Computed values

* epsilon-FeSi-type NiSi, Al_Si defect, substituted fraction x = 1/16: HSE substitution energy -1.1 eV
* Sn3CuAu4 [P-6m2], Ni_Cu defect, substituted fraction x = 1/4: r²SCAN substitution energy 0.6 eV
* BeCdSe2 [I-42d], Ga substituting for Be, 1 in 8: HSE (remark: doubtful: it includes the strain energy of another functional's geometry) substitution energy 2.0 eV
* 4Hb-TaS2, Na_Ta defect (site 2 of 2), substituted fraction x = 1/12: HSE06+D3(BJ) substitution energy 3.8 eV
* PdAl [P213], Cu substituting for Al, 1 in 16: r2SCAN+rVV10 substitution energy 1.8 eV
* Zn3Pt4ScSr2 [C222], Cu_Zn defect (5-fold site), substituted fraction x = 1/9: PET-MAD-S 1.6 (machine-learned potential) substitution energy 0.7 eV
* BiGaPt2Zr2 [I-42d], Si_Ga defect, substituted fraction x = 1/4: HSE substitution energy 0.9 eV
* Au3Cu [Pmmn], Ni substituting for Au (site 2 of 2), 1 in 24: SevenNet-l3i5 (machine-learned potential) substitution energy 0.3 eV
* Co3Si [I4/mcm], Ge_Si defect, substituted fraction x = 1/8: GGA-PBEsol substitution energy 1.1 eV
* Ba2VS4 [P21/m], Cr substituting for V, 1 in 4: r²SCAN substitution energy 0.9 eV
* CV2 [P-3m1], Fe_V defect, substituted fraction x = 1/18: r²SCAN substitution energy 1.8 eV
* HfZrS2Te2, Ti substituting for Hf in a sheet, 1 in 6: GGA-PBEsol substitution energy 0.5 eV
* ZrS [P4/nmm], Bi_Zr defect, substituted fraction x = 1/16: PET-OMAD-S (machine-learned potential) substitution energy 3.7 eV
* HfS2Br2, Te_S defect (site 2 of 2) in a sheet, substituted fraction x = 1/12: LAK (remark: doubtful: it includes the strain energy of another functional's geometry) substitution energy 1.1 eV
* In4Ga3P6As [R3m], Si substituting for P (site 1 of 6), 1 in 18: PET-OMat-S+D3(BJ) (machine-learned potential) substitution energy 1.2 eV
* A15 IrMo3, Ti_Mo defect, substituted fraction x = 1/24: optB88-vdW (remark: doubtful: it includes the strain energy of another functional's geometry) substitution energy -1.2 eV